First-principles data

compound & case & method & remark & result \\
\hline
H-Si(110) surface with each top Si atom singly terminated & etch step (*Si)(*SiH)2SiH + H2O(g) → (*Si)(*SiH)SiH(OH) + *SiH2 (H2O breaking the Si-Si chain bond), computational cell spanning 1.25 nm² in the surface plane & HSE06-D3(BJ)//r²SCAN+rVV10 with a ωB97M-V cluster correction & not checked against measurements & binding energy of the reactant to the surface (negative if bound) -0.13 eV; product energy relative to the separated reactants 0.12 eV \\
amorphous SiO2 with 4.1 OH per nm² & etch step (*O)2SiF2 + CH3F(g) → (*O)SiF3 + *OCH3 (CH3F breaking the Si-O back bond; once the site has reacted with 1 HF), at the Si that starts bonded to F at 1.57, F at 1.58, O at 1.60 and O at 1.61 Å, whose 1.61 Å bond breaks, 1.45 nm² cell & rev-vdW-DF2//r²SCAN+rVV10 & not checked against measurements; one patch of a glass that a learned potential made; one site of one small amorphous model; the surface is metastable, as it has a lower form & binding energy of the reactant to the surface (negative if bound) -0.35 eV; product energy relative to the separated reactants -0.45 eV; energy change on forming the product from the separated reactants at the most favourable site identified -0.61 eV \\